First-principles data

* amorphous InGaZnO4 generated with a cooling rate of 270 K/ps, In atom (with a share of the trapped electrons; neighbours O at 2.08, 2.14, 2.26, 2.31 and 2.51 Å; nearest metal Zn at 2.89 Å; 1.88 Å from the defect) at an O vacancy (charge 0; the missing O was bonded to 2 In and 2 Zn; nearest metals Zn at 1.5 Å, Zn at 1.9 Å, In at 1.9 Å, In at 2.4 Å and Ga at 3.5 Å): r2SCAN meta-GGA (remark: a learned potential made the glass) change in atomic-sphere s occupancy Δn_s (same atom, with the defect minus without) 0.06